Calculations on MgBeH4 [Pnma, No. 62] with DFT (r2SCAN) yield a formation energy of -0.17 eV/atom.
Calculations on PdTiO2 [I-4, No. 82] with r²SCAN+U yield a formation energy of -2.06 eV/atom.
Calculations on Cr2WSe5 [P312, No. 149] with r²SCAN+rVV10 yield a formation energy of -0.69 eV/atom.
Calculations on Sr2Nb2O5 [P-1, No. 2] with DFT (r2SCAN) yield a formation energy of -2.83 eV/atom.
With r²SCAN+rVV10, we obtain for IrSb3O6 [C2/c, No. 15] (without spin polarization) a formation energy of -1.19 eV/atom.
With DFT (r2SCAN), we obtain for Mn5Ga3Ge2 [Cmcm, No. 63] a formation energy of -0.12 eV/atom.
With r²SCAN+U, we obtain for NiGaO3 [R3c, No. 161] a formation energy of -1.53 eV/atom.
Calculations on Fe6CN3 [R3, No. 146] (without spin polarization) with DFT (r2SCAN) yield a formation energy of 0.39 eV/atom.
Calculations on MnFeSe2I [I-42d, No. 122] with r²SCAN+rVV10 yield a formation energy of -0.54 eV/atom.
Calculations on Th2Fe9Si [P3m1, No. 156] with DFT (r2SCAN) yield a formation energy of -0.06 eV/atom.
Calculations on OsNbO4 [I4_1/a, No. 88] with DFT (r2SCAN) yield a formation energy of -2.02 eV/atom.
Calculations on CuNiCoSnS4 [Cm] with r²SCAN+rVV10 yield a formation energy of -0.41 eV/atom.